First-principles data

Within DFT-r2SCAN, BaLuGe4N7 in #186 is found to have a conduction-band effective mass of 0.27 m₀.
Within r2SCAN+rVV10, Tl3La3US8 in #166 is found to have a conduction-band effective mass of 23.00 m₀.
NaPrFeH6 in P3m1 was studied in DFT-r2SCAN, where its conduction-band effective mass equals 1.00 m₀.
Cu10Te4S13 in #8 was studied in DFT-r2SCAN, where its conduction-band effective mass equals 0.95 m₀.
Y4N2S3 in #58 was studied in DFT-r2SCAN, where its conduction-band effective mass equals 1.00 m₀.
Li3Cr4O8 in #166 was studied in r2SCAN+U, where its conduction-band effective mass equals 22.00 m₀.
Au2Am(SO4)4 in #12 was studied in DFT-r2SCAN, where its conduction-band effective mass equals 14.00 m₀.
Within r2SCAN+U, PuMoF6 in #12 is found to have a conduction-band effective mass of 25.00 m₀.
Within DFT-r2SCAN, K3Li2IO6 in C2/m is found to have a conduction-band effective mass of 0.57 m₀.
Within r2SCAN+rVV10, Fr2LiLuCl6 in Fm-3m is found to have a conduction-band effective mass of 1.50 m₀.
ZnNiSnO(PO4)2 in #62 was studied in r2SCAN+U, where its conduction-band effective mass equals 0.47 m₀.
CoICl in Pna21 was studied in r2SCAN+U+rVV10, where its conduction-band effective mass equals 5.40 m₀.
Within r2SCAN+U, V4OF11 in #1 is found to have a conduction-band effective mass of 13.00 m₀.
InCrVF6 in #149 was studied in r2SCAN+U, where its conduction-band effective mass equals 2.90 m₀.
Within r2SCAN+rVV10, Rb3TlCl6 in P21/c is found to have a conduction-band effective mass of 1.10 m₀.
Within DFT-r2SCAN, Ga3Sn5F19 in #108 is found to have a conduction-band effective mass of 1.70 m₀.
BaGa2O3S in #44 was studied in DFT-r2SCAN, where its conduction-band effective mass equals 0.37 m₀.
Within r2SCAN+rVV10, BaAgNbSe4 in P21/m is found to have a conduction-band effective mass of 2.70 m₀.
ScGa2Br5 in #15 was studied in r2SCAN+rVV10, where its conduction-band effective mass equals 1.40 m₀.
CrIrI6 in #5 was studied in r2SCAN+U+rVV10, where its conduction-band effective mass equals 2.40 m₀.
Within DFT-r2SCAN, Sr2HfSnO6 in #14 is found to have a conduction-band effective mass of 0.41 m₀.
Tl2TcCl6 in #164 was studied in r2SCAN+rVV10, where its conduction-band effective mass equals 3.30 m₀.
Within r2SCAN+U+rVV10, RbLiCrCl6 in #5 is found to have a conduction-band effective mass of 2.30 m₀.
FrRa2Zn2F9 in #160 was studied in DFT-r2SCAN, where its conduction-band effective mass equals 0.43 m₀.